DFT results

When In on Si's site next to Te on Si's site in diamond cubic Si [Fd-3m] (charge 0, spin 1/2, about C3v symmetry, nucleus: Si with 4 Si at 2.35 to 2.36 Å, 5.77 Å from the atom with the most spin, mean of 6 alike) is calculated with PBEsol on HSE06 geometries (remark: the cell is far too small for this state), the net spin on the atom (in its Voronoi cell) is 0.006 electrons. We ran DD-RSH-CAM on a calcium dopant on an aluminum site in Al2MgO4 spinel [Fd-3m] (remark: a lower state may be missing; this method missed its lab check on levels) and found that its zero phonon line (electron capture at charge 0) is 6.87 eV, its relaxation energy (electron capture at charge 0) is 1.56 eV, its mean phonon energy (electron capture at charge 0) is 73 meV, its lower bound on the Huang Rhys factor (electron capture at charge 0) is 21.5, its classical barrier to nonradiative capture (electron capture at charge 0) is 4.52 eV and its emission peak if radiative (electron capture at charge 0) is 5.31 eV.